Measurements on undoped MgWO4 (wolframite, P2/c) find a band gap of 4.06 eV (direct, optical absorption). Calculations on Sr substituting for Mg in wolframite-type MgWO4 in P2/c (25% Sr) with DD-PBE0 yield a calculated widest band gap in the vicinity of the Fermi level of 5.705 eV and a calculated ε(lowest unoccupied) − ε(highest occupied) of 5.705 eV.

Calculations on a (100) film of Rb2NaMnF6 (about 12 Å thick, with Br for the outermost F) with AM05 (remark: doubtful) yield a workfunction of 4.6 eV.

Calculations on the neutral Co vacancy (VCo) in intermetallic TiCoSn in P63/mmc, #194 (36 atoms per supercell, pure elements as reference) with mBEEF (remark: doubtful: it includes the strain energy of another functional's geometry) yield a ΔE_f of 0.4 eV.

Calculations on BeZn4S3Te2 in R3m, #160 with PBEsol yield an enthalpy of formation of -0.6 eV per atom.

Calculations on a 2D sheet of Hf3ZrSe6Te2 in Cm, #8 (thickness 1 layer) with HISS+SOC yield a calculated direct band gap of 0.721 eV.

With r²SCAN+SOC, we obtain for the (110) facet of intermetallic Ca2MgAu in P4/mmm, #123 (5.1-Å-thick slab) (remark: doubtful) a density of states within about 0.2 eV of the Fermi energy of 0.798 states/eV per atom.

Calculations on neutral Nb on the Pd site (NbPd) in NbPdGe (niobium palladium germanide) in P-62m, #189 (27 atoms per supercell, pure elements as reference) with HSE06 (remark: doubtful: it includes the strain energy of another functional's geometry) yield a ΔE_f of -0.2 eV.

Calculations on a (100) slab of intermetallic WRh2Co (t_film ≈ 8 Å, surface ∥ parent {0001}_hex, Ir replacing the outermost Co) with r2SCAN (remark: doubtful) yield a workfunction of 5.3 eV.

With PBEsol, we obtain for the (010) facet of Cs2ZnSi (cesium zinc silicide) in Cmcm, #63 (7.8-Å-thick slab) a surface formation energy of 0.3 J m⁻².

With PBEsol, we obtain for ZnNbF6 in R-3 an enthalpy of formation of -2.7 eV per atom.

Calculations on Mn5B2Ga in I4/mcm, #140 with PET-OMat-S (machine-learned potential) yield a V/N of 10 Å³ per atom.

Calculations on the (10-11) facet of BaCu4P2 (barium copper phosphide) in R-3m, #166 (3.4-Å-thick slab) with PBEsol yield a workfunction of 3.3 eV.

With HSE06, we obtain for CdZn2SeTe2 in I-4m2 an enthalpy of formation of -0.7 eV per atom.

Calculations on the (10-10) facet of Ta2RuN3 (tantalum ruthenium nitride) in P-62m, #189 (8.9-Å-thick slab) with HSE12 yield a workfunction of 4.5 eV.

With PBEsol, we obtain for Cr at the vanadium position (Cr_V) in VP2O7 in P21, #4 (1 in every 4 substituted) a substitutional energy of 1.3 eV.

With r2SCAN, we obtain for Cs2GeCl3Br in Fmm2, #42 a calculated bandgap energy of 1.8 eV.

With HSE06, we obtain for Co6Ge2Si in P-62m, #189 (remark: doubtful: the cell isn't fully relaxed) an enthalpy of formation of -0.1 eV per atom.

With SCAN+rVV10, we obtain for neutral Ga on the Ru site (GaRu) in intermetallic Mg2RuGa3 in R-3m, #166 (periodic cell with 24 atoms) a density of states within about 0.4 eV of the Fermi energy of 0.321 states/eV per atom.

With BLYP, we obtain for the (11-20) facet of intermetallic AgCuAl3 in P-3m1, #164 (8.4-Å-thick slab) a density of states within about 0.2 eV of the Fermi energy of 0.348 states/eV per atom.

Calculations on the (001) facet of intermetallic CoNi4 in I4/m, #87 (6.9-Å-thick slab) with HSE06 (remark: doubtful: it includes the strain energy of another functional's geometry) yield a surface formation energy of 1.7 J m⁻².

Calculations on the (100) facet of intermetallic BaMgAg in P4/nmm, #129 (4.7-Å-thick slab) with r2SCAN yield a surface formation energy of 0.5 J m⁻².

With r2SCAN, we obtain for the (100) facet of Hf4NiGe (hafnium nickel germanide) in I422, #97 (12.9-Å-thick slab) a workfunction of 3.1 eV.

Calculations on VOF2 in P1, #1 with LDA+U yield a calculated widest band gap in the vicinity of the Fermi level of 0.913 eV and a calculated ε(lowest unoccupied) − ε(highest occupied) of 0.913 eV.

With HSE06, we obtain for S at the O position (SO) (site 1 of 2) in BaO2 (barium oxide) in Cmce, #64 (1 in every 16 substituted) (remark: doubtful: it includes the strain energy of another functional's geometry) a substitutional energy of 0.5 eV.

Calculations on the (100) facet of Ti4TaN4 (titanium tantalum nitride) in I4/m, #87 (10.0-Å-thick slab) with HISS yield a density of states within about 0.2 eV of the Fermi energy of 0.293 states/eV per atom.

Calculations on a neutral In vacancy in MgRh2In in P4/mmm (32-atom cell, from the pure elements) with PBEsol yield a ΔE_f of 4.1 eV.

With r2SCAN, we obtain for the neutral S vacancy (VS) (site 1 of 3) in MgGd3AlS7 (magnesium gadolinium aluminum sulfide) in P63, #173 (periodic cell with 24 atoms) a total magnetization of the cell of 42 Bohr magnetons and a highest spin magnetic moment among all atomic sites of 7.012 Bohr magnetons.

Calculations on neutral N in an interstitial position (N_i) in TiNb3C3 (titanium niobium carbide) in R3m, #160 (28 atoms per supercell, pure elements as reference) with r²SCAN+SOC yield a ΔE_f of -3.1 eV.

When Si0.5Ge0.5 (alloy, amorphous) is measured, the optical gap is 1.45 eV (film, hydrogenated a-Si,Ge:H, about 50 at.% Ge, glow discharge, Tauc plot). With HSE06, we obtain for B at the Si position (BSi) (site 3 of 4) in SiGe in R3, #146 (1 in every 24 substituted) a calculated widest band gap in the vicinity of the Fermi level of 0.818 eV and a calculated ε(lowest unoccupied) − ε(highest occupied) of 0.000 eV.

With r2SCAN, we obtain for intermetallic YRh2Zn3 in P6/mmm, #191 an a-axis lattice constant of 5.251 Å and a lattice parameter c of 4.144 Å.

Calculations on the (100) facet of intermetallic TaNbNi in Fddd, #70 (6.3-Å-thick slab) with r2SCAN yield a density of states within about 0.2 eV of the Fermi energy of 1.143 states/eV per atom.

With PBEsol, we obtain for the (110) surface of Zr2Co2Sn in Cmmm (14.9 Å film) a workfunction of 3.6 eV.